r2SCAN run on cubic SrPbF₆ in Fm3̄m, at the lattice parameters of SrThF₆ (remark: without LO-TO splitting) finished: highest optical phonon frequency at Γ = 491 cm^-1
optB86b-vdW run on rhombohedral In₂Ga₃P₃Bi₂ in R3m finished: computed energy gap = 0.00 eV
r²SCANh run on trigonal YGa₄AlAs₆ in P3m1 finished: computed energy gap = 1.35 eV
r2SCAN run on monoclinic Sc₆As₂PSe₃ in C2/m, uniaxial strain ε = +2.4% along [100] finished: lowest q = 0 optical phonon frequency ν_opt (minus sign if imaginary) = 99.14 cm^-1
r2SCAN run on orthorhombic SrIn₂O₄ in Pnma, (010)-plane biaxial strain: -2% finished: computed direct gap Eg,dir = 2.709 eV [measured: unstrained SrIn2O4 (tunnel structure, Pnma): band gap = 3.6 eV]
r²SCAN+D3(BJ) run on trigonal Hf₂TiO₆ in P3̄m1 finished: volumetric mass density = 7.026 g/cm3, average nearest-neighbor distance ⟨dNN⟩ = 2.057 Å, unit-cell edge length a = 3.153 Å, cell length c = 13.75 Å, mean bond length between the O site and its 3 nearest neighbours = 2.057 Å
PBEsol run on rhombohedral Sc₂InC in R3̄m finished: electronic DOS in a window of about ±0.2 eV centered on the Fermi energy = 0.547 states/eV per atom, average electron speed at the Fermi level = 3.333 10⁵ m/s, unscreened plasma energy averaged over polarisation directions = 3.350 eV, Drude ħω_p (ab-plane component) = 3.993 eV, ωp ∥ c = 1.336 eV, orientationally averaged ρλ figure of merit = 24.59 10⁻¹⁶ Ω m²
PET-OMat-S (machine-learned potential) run on tetragonal Mg₈In in I4/mmm finished: stiffness matrix element C44 = 17.22 GPa, VRH Poisson's ratio = 0.319, longitudinal acoustic velocity (polycrystalline average) = 4.674 km s⁻¹, shear sound speed (polycrystalline) = 2.409 km s⁻¹, θD from the mean sound velocity = 283.3 K
HSE06 run on tetragonal AgMn₂InTe₄ in I4̄2m, (001)-plane biaxial strain: +0.75% finished: strain component in the direction normal to (001) = -1.039 %
HSE06 run on SbNbO4 in Cmc21, +1.6% biaxial strain in the (001) plane, other dimensions held finished: lowest q = 0 optical phonon frequency ν_opt (minus sign if imaginary) = 63.27 cm^-1
r2SCAN run on hexagonal TiRu₃ in P6₃/mmc, at the lattice parameters of MoRu₃ (remark: doubtful) finished: electronic DOS in a window of about ±0.2 eV centered on the Fermi energy = 1.210 states/eV per atom
optB88-vdW run on orthorhombic W₂IrCu in Cmmm finished: computed energy gap = 0.00 eV